Simulation summary

MgRh2Sn2 (P4/mbm)
functional: r²SCAN
imaginary dielectric function ε2 (interband only) at 0.5 eV: 81
imaginary dielectric function ε2 (interband only) at 0.75 eV: 27
imaginary dielectric function ε2 (interband only) at 1 eV: 19
imaginary dielectric function ε2 (interband only) at 1.25 eV: 23
imaginary dielectric function ε2 (interband only) at 1.5 eV: 25
imaginary dielectric function ε2 (interband only) at 2 eV: 18

Ru2CaGeSi (I4mm)
functional: r²SCAN
imaginary dielectric function ε2 (interband only) at 3 eV: 11
imaginary dielectric function ε2 (interband only) at 5 eV: 8.5

Al2CuIr (Cmme)
functional: r²SCAN
imaginary dielectric function ε2 (interband only) at 3 eV: 19
imaginary dielectric function ε2 (interband only) at 5 eV: 11

Zn2PdMg (I4/mmm)
functional: r²SCAN
imaginary dielectric function ε2 (interband only) at 3 eV: 11
imaginary dielectric function ε2 (interband only) at 5 eV: 5.9